Computed values

| Compound | Symmetry | Case | Functional | Result |
|---|---|---|---|---|
| monoclinic Ti₄TeSSe₆ | Pm | - | r2SCAN+D3(BJ) | volumetric mass density 5.051 g/cc; ⟨d_NN⟩ 2.526 angstrom; cell length a 6.146 angstrom; unit-cell parameter b 3.533 angstrom; unit-cell parameter c 12.49 angstrom; β (conventional cell) 90.07 deg |
| Nb2V2Pt | P2/m | 1 + 1 superlattice | DFT (r2SCAN) | average distance from V to its 14 nearest neighbors 2.896 angstrom; average distance from Nb to its 14 nearest neighbors 2.905 angstrom |